At the r2SCAN level, Pt2In in P63/mmc (+2% biaxial strain in the (0001) plane, other dimensions held) shows an average nearest-neighbor distance ⟨dNN⟩ of 2.729 angstrom, a distance from platinum to the closest atom in its first coordination shell of 2.678 angstrom and a d_max from Pt to its first coordination shell of 3.030 angstrom. At the r2SCAN level, Hf2NiSi2 in C2/m (under biaxial strain of -2.4% in the (001) plane) shows an average DOS within approximately ±0.2 eV of the Fermi level of 0.475 states/eV per atom, a strain energy Es of 18.60 meV atom⁻¹ and an average in-plane stress (tensile positive) of -8.513 GPa. According to HSE06, Mg2HgS2Te in Cmc2_1 has a calculated VBM–CBM gap of 2.48 eV. According to vdW-DF2, Mn2NiZnC in P4/mmm has an enthalpy of formation of -0.01 eV per atom. At the PET-OMat-S (machine-learned potential) level, Sc4PtNi2Ga in R-3m shows a C44 of 30.00 GPa, a Hill-averaged Poisson ratio of 0.347, a longitudinal wave velocity of the polycrystalline aggregate of 4.766 km s⁻¹, a S-wave velocity of the polycrystalline material of 2.305 km s⁻¹ and a θD^el of 298.7 K. According to PET-MAD-S 1.6 (machine-learned potential), ordered Sn0.2Ge0.8S in Immm has an enthalpy of formation of -0.21 eV per atom. According to PET-OMat-S (machine-learned potential), Pt2NiGe3 in R3m has an average volume per atom of 17.5 A^3/atom. According to HSE06, Pb2Al2O5 in Immm has an average volume per atom of 20.8 A^3/atom.